First-principles data

r2SCAN+rVV10 run on hydrogen-terminated silicon (100)-(2×1) with one hydrogen atom at each end of every dimer, band of the bend of CH bonded to two C and Hf (mixed with the C-C stretch of CH bonded to two C and Hf; the 2nd highest in wavenumber of 6 such; 3 modes per cell) at the reacting site after the step Si-H* + Hf(MeCp)2Me(OMe) → Si-Hf(MeCp)2(OMe)* + CH4, A_cell = 1.2 nm² (remark: the product may have lower forms) finished: lowest harmonic frequency in the band = 1246 cm-1, position of the band's highest-lying mode in the harmonic approximation = 1251 cm-1
r2SCAN+rVV10 run on (101)-oriented alpha-cristobalite SiO2 with 4.9 Q3 Si-OH surface sites per nm², band of the bend of OH bonded to Si (mixed with the Si-O stretch of OH bonded to Si; the lower in wavenumber of 2 such; 3 modes per cell) at the reacting site after the step O-H* + Hf(OMe)4 → O-Hf(OMe)3* + MeOH, A_cell = 1.6 nm² (remark: such values missed their lab check in r2SCAN+rVV10; the product may have lower forms) finished: lowest harmonic frequency in the band = 873 cm-1, position of the band's highest-lying mode in the harmonic approximation = 912 cm-1, harmonic frequency (E ⊥ surface) = 909 cm-1, harmonic wavenumber for an electric field parallel to the surface = 894 cm-1